DFT results

1. NaBaV2O6 (space group P4/mmm): PBE+U unit-cell edge length a 5.484 Å, c lattice constant 3.902 Å
2. ZrWNi (space group Imma), moments aligned ferromagnetically: PBE unit-cell edge length a 5.099 Å, b-axis length 5.164 Å, c lattice constant 7.516 Å, ρ_calc 11.20 g/cm3, avg. NN distance rNN 2.711 Å
3. MnTe (space group P63/mmc): PBEsol unit-cell edge length a 3.989 Å, c lattice constant 6.239 Å, ρ_calc 7.050 g/cm3, avg. NN distance rNN 2.782 Å, minimum distance from Mn to its nearest neighbors 2.782 Å, longest Mn–neighbour distance in the first coordination sphere 3.119 Å [lab value: a = 4.147, c = 6.71 Å (α, NiAs type, 298 K), density 6 g/cm³ (hexagonal, 298 K)]
4. Cd2SeTe (space group Cm), +2% biaxial strain in the (001) plane: PBEsol unit-cell edge length a 23.54 Å, b-axis length 4.541 Å, c lattice constant 7.147 Å, ρ_calc 5.625 g/cm3, avg. NN distance rNN 2.713 Å, minimum distance from Te to its nearest neighbors 2.795 Å